DFT results

We ran HISS on V_Si + 3 H near the Si3N4/Si(001) interface (distance from interface 1 into the Si: 3.8 Å) (remark: one site in one model; shallow levels aren't counted) and found that its stable charge state at the Si VBM is 1 e and its stable charge state with the Fermi level at the conduction band minimum of Si is -1 e.

When solid Sc(C12H24N3)3 (C12H24N3 has SMILES CC(C)N=C([N-]C(C)C)N1CCCCC1) (molecular crystal, SG P-1, 2 f.u./primitive cell, hypothetical packing modeled on the Ce analog) is calculated with rev-vdW-DF2, the ⟨Sc–N⟩ is 2.233 Å, the nearest H–H distance between neighbouring molecules is 2.11 Å, the intermolecular d_min(C···H) is 2.69 Å and the nearest C–C distance between neighbouring molecules is 3.50 Å.